Task: estimate the r2SCAN+rVV10 result for the Sr2Sn (100)/Ta2O5 (100) interface.
Answer: work of separation (WoS) 1.02 J/m2, shortest distance across the interface 2.46 Å and interface dipole (ID) -2.00 eV

Q: What does r2SCAN+rVV10 give for the InGaP2 (112) [zincblende (110)]/ZnF2 (100) interface?
A: The work of separation (WoS) is 0.89 J/m2, the shortest distance across the interface is 1.90 Å and the interface dipole (ID) is -1.06 eV.